clean monoclinic HfO₂(-111) surface, C atom (in C4H12HfN2; bonded to 3 H and N; one of 4 alike) of the adsorbed product of the step Hf(NMe2)3* → Hf(NMe2)2* + NMe2* (earlier: Hf(NMe2)4 dissociates at its bond to NMe2), 0.76 nm⁻² coverage by PBEsol ΔSCF on r²SCAN+rVV10 geometries (remark: not checked against measurements; the product may have lower forms) -> core-level shift of C 1s, referenced to C bonded to 3 H and N in isolated Hf(NMe2)4, mean of 8 such atoms -0.62 eV
(101)-oriented α-cristobalite SiO₂ with a single-silanol surface concentration of 4.9 × 10¹⁴ cm⁻², C atom (in C4H10AlO3; bonded to 2 H, O and C) of the adsorbed product of the step O-AlEt2* + O3 → O-AlEt(CH2CH2-OOOH)* (earlier: AlEt3 monomer binds at O-H and loses Et as C2H6), 0.61 nm⁻² coverage by HSE06 ΔSCF on r²SCAN+rVV10 geometries (remark: not checked against measurements; the product may have lower forms) -> ΔBE(C 1s) vs. C bonded to 3 H and C in AlEt3(g) 1.32 eV
β-Si3N4(0001) with 6.0 OH and 6.0 NH per nm², C atom (in C12H33HfN4; bonded to 3 H and N; C-N 1.45 Å; one of 3 alike) of reacted Hf(NEtMe)4 (turned into C12H33HfN4 (with H from the slab, on O)), coverage 0.67 per nm² by PBEsol ΔSCF on r²SCAN+rVV10 geometries (remark: not checked against measurements; the surface is metastable, as it has a lower form; other products may be lower) -> core-level C 1s binding-energy shift relative to C bonded to 3 H and N in gaseous Hf(NEtMe)4, a mean over 4 such atoms 0.12 eV
hydroxylated α-Al2O3(0001), with 15.3 bridging OH per nm², C atom (in a molecule with no bond to the surface; bonded to 4 C; C-C 1.53 to 1.54 Å) of intact adsorbed 2,2,6,6-tetramethyl-3,5-heptanedione (enol), coverage 0.73 per nm² by HSE06 ΔSCF on r²SCAN+rVV10 geometries (remark: not checked against measurements) -> core-level C 1s binding-energy shift (relative to C bonded to 4 C in gaseous Hthd, 1.53, 1.53, 1.54 and 1.54 Å from its heavy neighbours) -0.48 eV
(2×1)-reconstructed Si(100) surface with each dimer atom capped by one H, C atom (in C13H17HfO; bonded to 3 H and C; 6.1 Å above the adsorbate-free surface's top heavy atom) of the adsorbed product of the step Si-H* + Hf(MeCp)2Me(OMe) → Si-Hf(MeCp)2(OMe)* + CH4, 0.85 nm⁻² coverage by r²SCAN ΔSCF on r²SCAN+rVV10 geometries (remark: not checked against measurements; the product may have lower forms) -> core-level C 1s binding-energy shift (relative to C bonded to 3 H and C in gaseous Hf(MeCp)2Me(OMe)) 0.21 eV
SiO2 on the polar faces of 4H-SiC, C atom (bonded to 3 Si at 1.77 to 1.78 Å; 2.1 Å from the defect's centre; 5.7 Å into the 4H-SiC from the interface at the C face (000-1) of 4H-SiC) (the lower in binding energy of 2 such) at a Si vacancy (charge -3; spin moment 1 μB; 6.4 Å into the 4H-SiC from the interface at the C face (000-1) of 4H-SiC) in a stack by HSE06 ΔSCF (remark: atoms' shifts narrowly missed their lab check; one small model of the interface; the mean of any spin-split line) -> ΔEB(C 1s) relative to the same atom in the defect-free system -3.10 eV